Ag (space group Fm-3m)
functional: WC
average Fermi velocity: 14.13 10⁵ m/s

TlInClBr (space group P4mm)
functional: DFT-PBE
average volume per atom: 31.6 Å3/atom

K$_2$PtC$_2$ (space group #164), under uniaxial strain of +1% in the [11-20] direction
functional: DFT-PBE
frequency of the lowest Γ-point optical mode (negative values denote imaginary frequencies): 51.49 cm-1

TaNb$_5$N$_6$ (space group #187)
functional: DFT-PBEsol
density of states within about 0.4 eV of the Fermi energy: 0.144 states/eV per atom